Formula, Space group, Case, Functional, Remark, Result
alpha-Al2O3, R-3c, "C on Al's site next to Ga on Al's site, charge +3, C1 symmetry, local vibrational mode: the highest of 3", r²SCAN, "its lab check passed, but had no case like this", isotope shift of the harmonic wavenumber (¹³C in place of ¹²C at the defect's C) -41.3 cm-1; isotope shift of the harmonic wavenumber (¹⁸O in place of ¹⁶O at an O 1.29 Å from the defect's C) -10.9 cm-1
GaN, -, "Si_Ga–Mn_Ga pair, charge +1, Cs symmetry, local vibrational mode: the highest of 8, mainly a stretch of N-Si", r²SCAN, -, isotope shift of the harmonic wavenumber (³⁰Si in place of ²⁸Si at the defect's Si) -5.3 cm-1; isotope shift of the harmonic wavenumber (¹⁵N in place of ¹⁴N at an N 1.75 Å from the defect's Si) -17.9 cm-1
zircon-type HfSiO₄, -, "V_Hf–Si_Hf pair, charge -4, C2 symmetry, local vibrational mode: the highest of 3 found about its light atoms, in a phonon gap", r²SCAN, "its lab check passed, but had no case like this", isotope shift of the harmonic wavenumber (³⁰Si in place of ²⁸Si at the defect's Si) -6.8 cm-1
cubic Y2O3, Ia-3, "Al on Y's site next to interstitial O, charge -2, C1 symmetry, local vibrational mode: the 4th highest of 5", r²SCAN, "its lab check passed, but had no case like this; may lie within the host's longitudinal optical band", isotope shift of the harmonic wavenumber (¹⁸O in place of ¹⁶O at an O 1.83 Å from the defect's Al) -8.3 cm-1